First-principles data

Q: What does HISS give for rhombohedral CuAgF6 (#148)?
A: The maximum local spin moment is 1.332 Bohr magnetons.